Simulation summary

formula	space group	case	functional	remark	result
Ba₂Nb₂O₇	P2₁	sodium at the barium position (12-fold site), 1 in 8	r²SCAN	-	cell length a 4.001 Å; b 6.038 Å; unit cell dimension c 13.70 Å; relative change in volume per atom -0.673 %
YTi₂Al₄	I4/mmm	-	r²SCAN	-	cell length a 6.868 Å; unit cell dimension c 5.434 Å
AlB₂	P6/mmm	platinum at the aluminum position, 1 in 24	r²SCAN	-	cell length a 2.999 Å; unit cell dimension c 3.275 Å; avg. dopant–NN distance (12 neighbors) 2.439 Å; relative change in volume per atom 0.613 %
Mn2FeCo	I4/mmm	-	GGA-PBEsol	doubtful: the cells may be in different spin or electronic states, so their differences needn't come from the stated change	cell length a 3.446 Å; unit cell dimension c 6.883 Å
H₆AsNO₄	I4̄2d	silicon at the arsenic position, 1 in 4	r²SCAN	-	cell length a 7.669 Å; unit cell dimension c 7.807 Å; avg. dopant–NN distance (4 neighbors) 1.632 Å; relative change in volume per atom 2.389 %
Pb₆SbSnS₈	P1	middle pair	GGA-PBEsol	-	cell length a 8.303 Å; b 8.300 Å; unit cell dimension c 11.72 Å; shortest Sb–Sb distance 5.868 Å
Cs2NaAlF6	Fm-3m	H substituting for F, 1 in 24	r²SCAN	-	cell length a 8.600 Å; mean dopant–nearest-neighbour distance 1.725 Å; relative change in volume per atom 0.077 %
NiNb₂S₄Te₂	C2/m	-	r²SCAN+D3(BJ)	-	cell length a 12.77 Å; b 3.353 Å; unit cell dimension c 9.919 Å; D_calc 5.464 g/cm3; average nearest-neighbor distance 2.386 Å; average bond length from Te to its 3 closest atoms 2.712 Å
CdZn₅S₅Se	Cm	arsenic at the sulfur position (site 1 of 5), 1 in 15	r²SCAN	-	cell length a 6.727 Å; b 3.884 Å; unit cell dimension c 19.53 Å; avg. dopant–NN distance (4 neighbors) 2.510 Å; relative change in volume per atom 0.600 %
Ba₄SrSn₃O₁₂	Im3̄m	-	GGA-PBEsol	-	cell length a 8.510 Å
ZrIrGa₂	Cmcm	scandium at the zirconium position, 1 in 8	r²SCAN	-	cell length a 4.230 Å; b 9.724 Å; unit cell dimension c 6.466 Å; avg. dopant–NN distance (15 neighbors) 3.082 Å; relative change in volume per atom 0.023 %
Mg4Y5Ag	P4/mmm	Hf substituting for Y (site 3 of 3), 1 in 20	r²SCAN	-	cell length a 3.752 Å; unit cell dimension c 18.83 Å; avg. dopant–NN distance (14 neighbors) 3.336 Å; relative change in volume per atom -1.209 %
EuHgGeSe₄	Ama2	-	GGA-PBEsol	-	cell length a 10.58 Å; b 10.42 Å; unit cell dimension c 6.633 Å
Ir2Rh7	P-31m	Ni substituting for Ir, 1 in 6	r²SCAN	-	cell length a 4.652 Å; unit cell dimension c 6.583 Å; avg. dopant–NN distance (12 neighbors) 2.679 Å; relative change in volume per atom -0.808 %
BaNiGe₂	R3̄m	-	r²SCAN	-	cell length a 4.082 Å; unit cell dimension c 18.32 Å; D_calc 6.433 g/cm3; average nearest-neighbor distance 2.677 Å; separation of the closest pair of atoms 2.465 Å
Mg₄CuO₅	I4/mmm	bismuth at the copper position, 1 in 5	r²SCAN	-	cell length a 2.986 Å; unit cell dimension c 21.80 Å; avg. dopant–NN distance (6 neighbors) 2.285 Å; relative change in volume per atom 4.588 %